{"formula": "OBO adsorbed on Ir(211)", "xc": "rev-vdW-DF2", "shortest bond from adsorbate O to surface Ir [Å]": 2.09, "shortest bond from adsorbate B to surface Ir [Å]": 2.39, "O-B bond length within the adsorbate [Å]": 1.30}